Computed values

## rutile TiO2, pair made of interstitial H and an Al substitutional on Ti, charge +1, spin 1/2, about C1 symmetry, nucleus: Ti with 6 O at 1.83 to 2.16 Å, 2.14 Å from the atom with the most spin
r²SCAN on HSE06 geometries results
quadrupole coupling constant eQV_zz/h for titanium-47: 18.7 MHz
N↑ − N↓ in the atom's Voronoi cell: -0.018 electrons